Calculated properties

Compound, Symmetry, System, Functional, Result
Ta4ReC4, No. 87, -, r2SCAN, shear modulus of elasticity 188 GPa; Young's modulus (Y) 467 GPa
Fe2CoNi, No. 10, -, r2SCAN, V/N 11.4 Å3/atom
Sr3Fe2O5Cl2, No. 139, -, r2SCAN+U, formation enthalpy -2.56 eV per atom
KLuMg6Se4S4, No. 164, temperature: 300, "Boltzmann equation in PET-MAD, on a structure that the potential relaxed and DFT didn't", "average lattice thermal conductivity at 300 K from the Boltzmann transport equation with a machine-learned potential 7.43 W m⁻¹ K⁻¹; lattice thermal conductivity along the most conductive direction at 300 K from the Boltzmann transport equation with a machine-learned potential 10.24 W m⁻¹ K⁻¹; MLIP-BTE phonon thermal conductivity at 300 K, minimised over all directions 1.80 W m⁻¹ K⁻¹; ratio of largest to smallest principal lattice thermal conductivity at 300 K from the phonon Boltzmann equation with a machine-learnt potential 5.69; MLIP-BTE average κ_lat at 300 K with no isotope scattering 7.84 W m⁻¹ K⁻¹; phonon ⟨Γ/ω⟩ at 300 K (MLIP, BTE) 0.90 %"